First-principles data

tetragonal bismuth oxychloride, 2D slab, 2-layer slab; DFT (LDA); calculated Eg 2.55 eV [measured: bulk BiOCl (P4/nmm): band gap 3.2 eV (approximate value)]